Calculated properties

orthorhombic ordered SnZnTe0.75Se1.25 in Cmm2 (Cmm2-ordered, unlike-pair fraction 42%) was studied in BEEF-vdW (remark: doubtful: it includes the strain energy of another functional's geometry), where its E_rel (reference: Cmm2 ordering, 58% unlike pairs) equals 0.669 meV per atom.